Calculated properties

- triclinic Cs₄Al₂S₅ [P-1]: DFT-HSE06 calculated E_gap 4.09 eV